Computed values

Q: What does PBEsol ΔSCF on r2SCAN geometries give for Y on Al's site next to interstitial H in wurtzite AlN (P63mc) (charge -1, atom: Al with 1 H at 1.76 Å and 4 N at 1.88 to 1.96 Å, 1.8 Å from the defect) (remark: such values missed their lab check, which had only other elements)?
A: The core-level Al 2p binding-energy shift (relative to the perfect crystal) is -0.80 eV.